Crystal, System, Method, Remark, Result
substitutional Cl at the O site in low-density amorphous InGaZnO₄ (ρ = 4.75 g/cm³), "EF at the conduction band edge, referenced to half the total energies of Cl₂ and O₂", HSE06, a learned potential made the glass; not checked against measurements, "formation energy standard deviation among defect sites, charge +1 0.43 eV"
doubly H-occupied O vacancy in amorphous indium gallium zinc oxide (In:Ga:Zn = 2:1:1), "EF at the conduction band edge, referenced to half the total energies of O₂ and H₂", DD-PBE0, a learned potential made the glass; not checked against measurements, "formation energy standard deviation among defect sites, charge +2 0.61 eV; formation energy standard deviation among defect sites, charge 0 0.39 eV"
substitutional H on an O site in amorphous indium zinc oxide (In/Zn = 2/1), "EF at the conduction band edge, referenced to half the total energies of O₂ and H₂", DD-PBE0, "a learned potential made the glass; not checked against measurements; some of its traps are shallow in r2SCAN, and may ionise in a larger cell", "formation energy standard deviation among defect sites, charge -1 0.71 eV"
O-site Cl dopant in amorphous InGaZnO (In/Ga/Zn = 3/1/1), "EF at the conduction band edge, referenced to half the total energies of Cl₂ and O₂", HSE06 (relaxed in HSE06), a learned potential made the glass; not checked against measurements; some sites trap no further electrons, "formation energy standard deviation among defect sites, charge +1 0.65 eV"